cubic diamond (carbon), aluminum-oxygen pair (AlC–OC), charge 0, spin 1/2, about Cs symmetry, nucleus: C with 4 C at 1.53 to 1.55 Å, 2.32 Å from the atom with the most spin, mean of 2 alike; PBEsol on HSE06 geometries; isotropic HFCC for ¹³C: 38.9 MHz; dipolar ¹³C hyperfine coupling constant T (A∥ = a_iso + 2T): 4.94 MHz; net spin within the atom's Voronoi cell: 0.042 electrons